Compound; Method; Remark; Energy relative to the fluorite phase [meV per atom]
m-HfO2; PW91; doubtful: it includes the strain energy of another functional's geometry; -80.83